First-principles data

Task: estimate the TM result for SnZn2GeN4 in Pc, monoclinic (remark: doubtful: it includes the strain energy of another functional's geometry).
Answer: energy of mixing from ZnGeN2 and ZnSnN2 in the Pna21 structure 4.518 meV/atom